{"formula": "Na2SiO3", "sg": "Cmc21", "xc": "phonons at Γ and the response to a field (r²SCAN)", "static permittivity, as AMSET was given it": 5.1, "polar phonon's effective energy [meV]": 61}
{"formula": "As2TeSe2", "sg": "#12", "xc": "phonons at Γ and the response to a field (r²SCAN+rVV10)", "static permittivity, as AMSET was given it": 74.0, "polar phonon's effective energy [meV]": 18}